According to PBEsol, ZrTiCoPd (P4mm) has a density of states within about 0.2 eV of the Fermi level of 0.852 states/eV per atom, a mean Fermi velocity of 2.894 10⁵ m/s, a shear modulus (Hill average) of 43.24 GPa, a Young's modulus (Hill average) of 119.5 GPa, an elastic constant C11 of 202.8 GPa and an elastic constant C12 of 162.5 GPa.
At the PBEsol level, the LaNiAgSi2(100) surface (P4/nmm) (d_slab = 6.3 Å) shows a work function of 3.9 eV.
At the PBEsol level, a neutral Cd vacancy (site 2 of 2) in AgCd2GaS2Se2 (Pm) (32-atom supercell, referenced to the pure elements) shows a formation energy of 1.9 eV.
According to HSEsol, the Ag2Cr2TiSe6(10-10) surface (P-31m) (d_slab = 10.8 Å) has a computed band gap of 0.7 eV.
At the vdW-DF2 level, N incorporated on the C sublattice (site 2 of 2) in Ti4GaC3 (P6_3/mmc) (x_N = 16.7%) shows a density of states within about 0.4 eV of the Fermi level of 0.339 states/eV per atom.
According to BEEF-vdW, N incorporated on the C sublattice (next to 3 Mo and 3 Ta) in Ta3MoC2 (P3m1) (1 in every 8 substituted) has a density of states within about 0.4 eV of the Fermi level of 0.371 states/eV per atom.
According to MACE-MPA-0 (machine-learned potential), Sc6GeTe5 (C2/m) has a bulk modulus of 58 GPa.
At the r2SCAN level, Ti2NbCo (P4/mmm) shows a computed band gap of 0.0 eV.
At the r2SCAN level, the (010) surface of MnFe3Co2 (Cmmm) (11.9 Å film) shows a density of states within about 0.2 eV of the Fermi level of 0.661 states/eV per atom, a spin polarisation near the Fermi level of -48.98 % and a largest spin moment on one atom of 3.266 μB.
According to PET-OMat-S (machine-learned potential), MgAs3P (Pc) has a volume of 23 Å³ per atom.
According to HISS, a neutral Cu vacancy in MnPdCu4 (F-43m) (24-atom supercell) has a density of states within about 0.4 eV of the Fermi level of 0.248 states/eV per atom, a spin polarisation near the Fermi level of -8.31 %, a net spin moment of the cell of 18.81 μB and a largest spin moment on one atom of 4.623 μB.
According to r2SCAN, Ti3TaNb2GeSi2 (Amm2) has a transverse speed of sound in a polycrystal of 3.527 km/s and an elastic Debye temperature of 464.4 K.
According to PBEsol, a neutral Au vacancy (4-fold site) in Sr3Mg2Au4Ga2 (P-3m1) (33-atom supercell, referenced to the pure elements) has a formation energy of 1.4 eV.
According to r2SCAN, the LaScNi2Ga2(11-20) surface (P-3m1) (d_slab = 8.5 Å) has a surface energy of 1.5 J/m².
At the HSE06 level, the MgZn2Al2(100) surface (I4/mmm) (d_slab = 5.8 Å) shows a computed band gap of 0.0 eV.
According to HSE06+D3(BJ), La incorporated on the Hf sublattice (site 1 of 2) in Hf2ZrTaS8 (P2/m) (1 in every 4 substituted) has a substitution energy of 1.4 eV.
At the r2SCAN level, SrLaBiZrO6 (R3) shows a density of 6.478 g/cm³, a mean distance to the nearest neighbour of 2.194 Å, a lattice constant a of 6.069 Å, a lattice constant c of 15.01 Å, a mean distance from Bi to its 6 nearest neighbours of 2.420 Å and a mean distance from La to its 6 nearest neighbours of 2.445 Å.
At the HSE06 level, the CaVGe3(10-10) surface (P6_3/mmc) (d_slab = 15.9 Å) shows a computed band gap of 0.0 eV.
At the BEEF-vdW level, As incorporated on the Sn sublattice in Cu4SnSb (F-43m) (1 in every 4 substituted) (remark: doubtful: it includes the strain energy of another functional's geometry) shows a substitution energy of 0.4 eV.
At the BEEF-vdW level, ZrNi2Cu (I4/mmm) shows a density of states within about 0.2 eV of the Fermi level of 0.434 states/eV per atom and a mean Fermi velocity of 4.284 10⁵ m/s.
According to LDA, the ordered NiGe0.5Si0.5(001) surface (P2_1/m) (d_slab = 5.7 Å) has a density of states within about 0.2 eV of the Fermi level of 0.545 states/eV per atom.
At the WC level, a neutral Zr self-interstitial in Zr2Zn3 (P4/mbm) (30-atom supercell, Zr-rich conditions) (remark: doubtful: it includes the strain energy of another functional's geometry) shows a formation energy of 0.4 eV.
At the r2SCAN level, Ag substituting for Rh (next to 8 Cu and 4 Rh) in Rh3Cu4 (I4/mmm) (6.67% Ag) shows a density of states within about 0.4 eV of the Fermi level of 0.869 states/eV per atom.
At the HSE06 level, BaRhAg2In4 (R-3m) shows a density of states within about 0.2 eV of the Fermi level of 0.328 states/eV per atom.
According to HISS, the CaAu2In2(100) surface (I4/mmm) (d_slab = 6.5 Å) (remark: doubtful) has a density of states within about 0.2 eV of the Fermi level of 0.536 states/eV per atom.
At the r2SCAN level, CoPd3Zr2Si4 (C222) shows a mean distance from Pd to its 4 nearest neighbours of 2.402 Å.
According to SOGGA, Cd substituting for In in InGa5P6 (R3) (1 in 4) (remark: doubtful: it includes the strain energy of another functional's geometry) has a substitution energy of 0.9 eV.
According to HSE06, a (110) film of Sc5GeS4 (about 12 Å thick ({210} on the underlying cubic axes), with In for the outermost Sc) has a work function of 4.3 eV.
According to r2SCAN+SOC, the La8Zn(110) surface (I4/mmm) (d_slab = 22.6 Å) has a density of states within about 0.2 eV of the Fermi level of 1.312 states/eV per atom.
According to r2SCAN+SOC, the (010) surface of Sc2Pt4AlSi (Amm2) (8.8 Å film) (remark: doubtful: it includes the strain energy of another functional's geometry) has a surface energy of 1.9 J/m².
According to optB88-vdW, a neutral Rh vacancy (site 1 of 3) in Y4Rh3Pd (P4/mmm) (32-atom supercell) has a density of states within about 0.4 eV of the Fermi level of 0.521 states/eV per atom.
According to mBEEF, montroydite (mercury oxide) has a computed band gap of 1.3 eV. As measured, it has a band gap of 2.19 eV (photoconductivity).